PBEsol on rescaled r²SCAN geometries (VASP) gives Mg_Ag at the (111) CTB in cubic metallic silver (Ag) [Fm-3m] (vs. its position in the bulk host) (remark: not checked against measurements) a site energy (0.0 Å from the fault's middle, in hexagonal stacking) of -0.015 eV and a site energy (2.4 Å from the fault's middle, in cubic stacking) of -0.007 eV.
r²SCAN+rVV10 gives a polar o-phase (Pca21) Hf0.5Zr0.5O2 (100) film with 6 layers of metal ions and vacuum on both sides (P ∥ c, alternating Hf/Zr planes, 1×2 supercell, unpassivated, 2 In_Hf + 1 V_O per 51 Å² cell, dopants in the subsurface cation layer of the face with the lower pre-doping vacuum level) (remark: not checked against measurements; the k-mesh can miss a band edge) an ionisation energy (face with the higher vacuum level before doping) of 7.59 eV, an ionisation energy (face with the lower vacuum level before doping) of 7.59 eV, an electron affinity (face with the higher vacuum level before doping) of 4.01 eV, an electron affinity (face with the lower vacuum level before doping) of 4.01 eV and a theoretical band gap (counting any surface states) of 3.57 eV.
r²SCAN with half a core hole gives a random O atom in a-InGaZnO (In:Ga:Zn = 1:1:2) (pristine structure) (remark: such values missed their lab check; a learned potential made the glass) a scatter (1σ) of the centroid of the O K-edge absorption (over 64 sites) of 0.27 eV, a centroid of the O K-edge absorption (over 528 to 548 eV, with 1 eV broadening, calibrated to ZnO's measured peak, mean over the 5 sites where it's bonded to 2 Ga and 1 Zn) of 539.13 eV, a centroid of the O K-edge absorption (over 528 to 548 eV, with 1 eV broadening, calibrated to ZnO's measured peak, mean over the 3 sites where it's bonded to 1 Ga and 3 Zn) of 539.22 eV, a centroid of the O K-edge absorption (over 528 to 548 eV, with 1 eV broadening, calibrated to ZnO's measured peak, mean over the 5 sites where it's bonded to 2 In, 1 Ga and 1 Zn) of 538.86 eV and a centroid of the O K-edge absorption (over 528 to 548 eV, with 1 eV broadening, calibrated to ZnO's measured peak, mean over the 6 sites where it's bonded to 2 In and 2 Zn) of 538.71 eV.
DD-RSH-CAM predicts that Pd on Al's site in ScAl7N8 [Cm] (an ordered alloy, on the 2a site with 4 N neighbours at a mean 1.91 Å) has a distance from the Pd atom to its nearest neighbour, N (charge +2) of 1.92 Å, a displacement of the Pd atom from the lattice site (charge +2) of 0.30 Å, a distance from the Pd atom to its nearest neighbour, N (charge +1) of 2.03 Å, a displacement of the Pd atom from the lattice site (charge +1) of 0.27 Å, a distance from the Pd atom to its nearest neighbour, N (charge 0) of 2.07 Å and a displacement of the Pd atom from the lattice site (charge 0) of 0.05 Å.
r²SCAN-D4//ωB97X-D3(BJ) gives the gas-phase oxidative addition Cu(acac) + N2H4 → Cu(acac)(NH2)2 (acac: acetylacetonate) (remark: the same calculation in ωB97M-V missed its lab check on activation energies; spin-contaminated) an activation enthalpy at 298 K (from separated reactants, singlet path) of -30.6 kJ/mol.
rev-vdW-DF2 predicts that the band of the bend of CH bonded to two C and Ru (mixed with the C-C stretch of CH bonded to two C and Ru; the 2nd highest in wavenumber of 7 such; one mode per cell) at the reacting site after the step RuCp2 → C10H9Ru* + H* (RuCp2 dissociates at a C-H bond of a ring) on Ir(111), with a quarter layer of O in fcc hollows (2×2) (1.0 nm² cell) (remark: not checked against measurements; the product may have lower forms) has an infrared intensity (per cell, field normal to the surface) of 0.1 km/mol.
r²SCAN on r²SCAN+rVV10 geometries predicts that a Co atom (in C5H5Co; bonded to 5 C, and to 4 W of the surface) of the adsorbed product of the step Co(C5H5)(CO)* → Co(C5H5)* + CO* (earlier: CoCp(CO)2 dissociates at its bond to CO) on bare W(110) (coverage 0.88 per nm²) (remark: the product may have lower forms) has a Bader charge of Co (ground state) of -0.15 e, a Bader charge of Co (with the core hole, counting its charge) of -0.15 e and an adsorbate's gain of Bader electrons with the core hole (which overstates the charge transfer) of 0.96.
harmonic transition-state theory on optB88-vdW//rev-vdW-DF2 predicts that SiH2Cl2* scission to SiHCl2* + H* on Si-terminated RhSi (011) (MnP structure type, axis convention b < a < c) precovered by 10.1 F nm⁻² (supercell area of 1.58 nm²) (remark: the same calculation in rev-vdW-DF2 missed its lab check on clean surfaces' barriers; the surface itself rearranges; the layer rearranges into a lower form than its reference; the layer has a lower arrangement that the search missed; counts from the reactant's rearranged layer; may include a further rebuilding of the surface) has a log10 of the forward rate constant in s⁻¹ (200 °C) of 10.4, a log10 of the forward rate constant in s⁻¹ (300 °C) of 10.7 and a log10 of the forward rate constant in s⁻¹ (400 °C) of 10.8.